Simulation summary

r²SCAN+rVV10 predicts that a gain peak (mostly the Mo-O stretch of O bonded to Mo) in the infrared difference spectrum (after less before, reacting groups only, field normal to the surface, 20 cm-1 line width) of the step O-H* + MoO2Cl2 → O-MoO2Cl* + HCl on hydroxylated monoclinic ZrO2(001), with 7.5 bridging OH per nm² (1.1 nm² cell) (remark: not checked against measurements; the product may have lower forms) has a gain in integrated IR intensity per cell, taken as that of one line of matching height of 80 km/mol.

harmonic transition-state theory on rev-vdW-DF2 predicts that the reaction Rh(MeCp)(chd)* + O* → Rh(MeCp)* + cyclo[CH(O)CH2CH2CHCHCH]* on Rh(111) precovered with 7.6 O per nm² (1.57 nm² cell, chd: 1,3-cyclohexadiene) (remark: this method missed its lab check on clean surfaces' barriers; includes a transfer of charge that depends on the cell, and is probably overstated; the layer has a lower arrangement that the search missed; the layer rearranges into a higher form than its reference, and a lower one may exist; the search may have missed a lower arrangement of the layer; the path may rise further; only an estimate, as no saddle converged; may be too fast, as any rise to the separated fragments isn't counted) has a log10 of the forward rate constant in site⁻¹ s⁻¹ at 200 °C and unit coverages of -1.9, a log10 of the forward rate constant in site⁻¹ s⁻¹ at 300 °C and unit coverages of 0.6 and a log10 of the forward rate constant in site⁻¹ s⁻¹ at 400 °C and unit coverages of 2.4.

HISS gives an O vacancy near the interface of SiO2 on Si(001) (5.9 Å into the amorphous SiO2 from interface 1, total charge 0, reaction: Si-Si + a free H atom → Si• + H-Si, or a bridge of H) (remark: one path at one site in one model; an end point may not be fully relaxed; may include a change elsewhere in the stack; the path dips below its start; not checked against measurements) a ΔE = E_final − E_initial of -0.82 eV.

PBEsol ΔSCF on r²SCAN+rVV10 geometries predicts that a Br atom (bonded to Ti, and to Ti of the surface; Br-Ti 2.52 Å, Br-surface Ti 2.58 Å; one of 2 alike) of intact adsorbed TiBr4 on clean (001) face of TiSi2 in the C54 structure (adsorbed at an areal density of 0.64/nm²) (remark: not checked against measurements; the thin slab distorts; the surface is metastable, as it has a lower form; partly dissociated, with a bond stretched by over 18%) has a BE(Br 3d5/2) + Φ(adsorbate-free surface) − BE(Br 3d5/2, Br bonded to Ti in TiBr4 gas) of -2.71 eV.

r²SCAN with half a core hole gives an O atom (neighbours Ga at 1.83 Å (which has 5 O), Zn at 1.84 Å (4 O), Zn at 1.97 Å (4 O)) in a-GaZnO (Ga:Zn = 2:1) (defect-free melt-quenched model 8, after rearrangement to a lower-energy configuration, 1 eV broadening, energies calibrated against the measured peak of ZnO) (remark: not checked against measurements; a learned potential made the glass) a peak absorption cross section at the oxygen K edge (1st peak out of 2) of 1.10 Mb and a maximum cross-section σ_max of O K-edge absorption peak 2 of 2 of 0.60 Mb.

LC-ωPBE-D3(BJ)/SMD//B3LYP-D4 predicts that SiF3-PH2 + H2O, Si-P bond cleavage in aqueous solution (cluster model of phosphorus-doped silicon) (+3 explicit H2O, pure H2O, associative) (remark: this method missed its lab check; the change with temperature is unreliable) has a log10 of the pseudo-first-order Eyring rate constant per bond in s⁻¹ at 80 °C in pure water of 6.8 and a log10 of the pseudo-first-order Eyring rate constant per bond in s⁻¹ at 160 °C in pure water of 6.3.

PBEsol ΔSCF on r²SCAN+rVV10 geometries predicts that a surface O atom (bonded to 2 Al, and to Al of the adsorbate; level with the adsorbate-free surface's top heavy atom) beside intact adsorbed AlMe3 on clean amorphous Al2O3 (adsorbed at an areal density of 0.90/nm²) (remark: its lab check passed, but had no case like this; one small patch, and a learned potential made the glass; at best metastable, as a reacted form is lower) has an O 1s core-level binding energy (CLBE, from the surface's pre-adsorption vacuum level, aligned to one measured peak) of 536.79 eV and a ΔEB(O 1s) relative to the substrate line of -0.10 eV.

r²SCAN-D4//ωB97X-D3(BJ) predicts that the gas-phase dissociative ionization e⁻ + TeH(OtBu) → Te(OtBu)⁺ + H + 2 e⁻ (remark: not checked against measurements) has a 0 K thermochemical limit for the reaction of 10.33 eV.